DFT results

Zr5S2 [C2/c]
functional: MACE-MPA-0 (machine-learned potential)
remark: doubtful: it relaxed to a cell whose proportions differ from the given one's by over 8%
lowest Γ-point phonon frequency excluding acoustic modes (imaginary reported as negative): 64.86 cm-1

ScMg4Se5 [I4/mmm]
functional: PET-OMat-S (machine-learned potential)
lowest Γ-point phonon frequency excluding acoustic modes (imaginary reported as negative): 58.32 cm-1

Ni3Fe2Mn [P4/nmm]
functional: MEAM (force field)
lowest Γ-point phonon frequency excluding acoustic modes (imaginary reported as negative): 83.14 cm-1

Nb4SnC2P [P-6m2]
functional: PBEsol
lowest Γ-point phonon frequency excluding acoustic modes (imaginary reported as negative): 86.62 cm-1